cubic MoTaW2 (Fm-3m, No. 225); DFT-r2SCAN; compression modulus 280 GPa
Ta2WS6 (Cm); DFT-r2SCAN; compression modulus 42 GPa
monoclinic AlAu6Se2 (C2, No. 5); DFT-r2SCAN; compression modulus 75 GPa
orthorhombic Ba4CdInPt4Zn2 (P222, No. 16); DFT-r2SCAN; compression modulus 45 GPa
Ca3Sc2Ti3O12 (Ia-3d); DFT-r2SCAN; compression modulus 121 GPa
rhombohedral ordered BTe0.5Se0.5 (R3m, No. 160); DFT-r2SCAN; compression modulus 34 GPa
orthorhombic Ba3O4Pd (Pmmm, No. 47); DFT-r2SCAN; compression modulus 90 GPa
orthorhombic Al2BaTe4 (Fddd, No. 70); r²SCAN+rVV10; compression modulus 28 GPa
orthorhombic AlCo2Fe5 (Pmma, No. 51); DFT-r2SCAN; compression modulus 174 GPa
GeSi7O16 (P3121); DFT-r2SCAN; compression modulus 40 GPa
trigonal Ni3O16Th9 (P-3m1, No. 164); DFT-r2SCAN; compression modulus 188 GPa
monoclinic SnTe3 (C2/m, No. 12); r²SCAN+rVV10; compression modulus 39 GPa
tetragonal AsBeNa (P4/nmm, No. 129); DFT-r2SCAN; compression modulus 49 GPa
rhombohedral Al16Mg8O31 (R3m, No. 160); DFT-r2SCAN; compression modulus 192 GPa
infinite-layer BaFeO2; r²SCAN+U; compression modulus 107 GPa
trigonal Be3Cu29Ge4 (P31m, No. 157); DFT-r2SCAN; compression modulus 154 GPa
orthorhombic GaHf3N (Cmcm, No. 63); DFT-r2SCAN; compression modulus 170 GPa
tetragonal AcCsO7Ta2 (P4/mmm, No. 123); DFT-r2SCAN; compression modulus 86 GPa
hexagonal Pt3Sc3Ti2 (P6_3/mcm, No. 193); DFT-r2SCAN; compression modulus 126 GPa
orthorhombic Ga2O5Si (Pnnm, No. 58); DFT-r2SCAN; compression modulus 144 GPa
tetragonal barium diselenide (BaSe2) (I4/mcm, No. 140); r²SCAN+rVV10; compression modulus 42 GPa
rhombohedral AsGeTh2 (R-3m, No. 166); DFT-r2SCAN; compression modulus 98 GPa
LiZn2BO4 (I-42m); DFT-r2SCAN; compression modulus 152 GPa
double perovskite Ba2MnMoO6; r²SCAN+U; compression modulus 133 GPa